Task: estimate the HSE06+D3 result for InSiTe3 (P-31m) (-1.6% uniaxial strain along [1-100]).
Answer: volume per atom 31.2 Å3/atom

Q: What does r²SCAN give for anti-ThCr2Si2-type La2BiO2 (-0.8% (001) biaxial strain)?
A: The volume per atom is 23.5 Å3/atom.

Q: What does MACE-MPA-0+D3(BJ) (machine-learned potential) give for AlNbO4 (P21/c)?
A: The volume per atom is 10.6 Å3/atom.

Task: estimate the SOGGA result for AlSe (#225).
Answer: volume per atom 19.4 Å3/atom

Q: What does vdW-DF3-opt2 give for ZrCu3S4 (I-42m)?
A: The volume per atom is 19.2 Å3/atom.

Q: What does SevenNet-0 (machine-learned potential) give for MnRh2Al3 (#123) (+0.75% (001) biaxial strain)?
A: The volume per atom is 13.6 Å3/atom.

Task: estimate the r²SCAN result for ordered CdSe0.5Te0.5 (#156) (remark: doubtful: two programs disagree under PBEsol).
Answer: volume per atom 32.0 Å3/atom

Task: estimate the PBEsol result for Hf4PtPd (P4/mmm).
Answer: volume per atom 18.8 Å3/atom

Task: estimate the PBEsol+D3 result for rocksalt MgSe (-1% [111] uniaxial strain).
Answer: volume per atom 19.7 Å3/atom

Task: estimate the r²SCAN result for VRu2Si (#225) (at a pressure of 7.5 GPa) (remark: not the ground state).
Answer: volume per atom 12.5 Å3/atom

Q: What does HSE12 give for SrCd3Ga (#107)?
A: The volume per atom is 25.5 Å3/atom.

Q: What does r²SCAN give for ordered CoNiAs0.25P0.75 (#107) (at a pressure of 5 GPa)?
A: The volume per atom is 11.0 Å3/atom.